DFT-r2SCAN run on InPdBa2O6 [Fm-3m] finished: magnetisation = 0.084 T, spin polarisation at Fermi level = -99 %
DFT-r2SCAN run on V3As2 [P4/m] finished: magnetisation = 0.15 T, spin polarisation at Fermi level = 25 %
DFT-r2SCAN run on AgCs2F5 [P4/mmm] finished: magnetisation = 0.057 T, spin polarisation at Fermi level = 87 %
DFT-r2SCAN run on Pt4Pd3Fe [I4/mmm] finished: magnetisation = 0.61 T, spin polarisation at Fermi level = -33 %